DFT results

formula; system; method; remark; ¹⁷O quadrupole coupling constant (C_Q) [MHz]; η (EFG)
a-InGaZnO4 obtained at a quenching rate of 3 K ps⁻¹; "O atom (bonded to 2 In and 1 Ga; 3.97 Å from the defect) at interstitial H (charge +1; as a hydroxyl; nearest metals Zn at 2.4 Å, In at 2.7 Å, Zn at 2.9 Å, Ga at 3.0 Å and Zn at 3.0 Å)"; r2SCAN; "such values missed their lab check; a learned potential made the glass; includes a lasting rearrangement of the glass"; 5.30; 0.45